DFT results

According to DD-r²SCANH with spin-orbit coupling, TlSrF₅ (space group C2/c, #15) has a bandgap difference (lowest direct − fundamental, DD-r2SCANH) of 0.08 eV.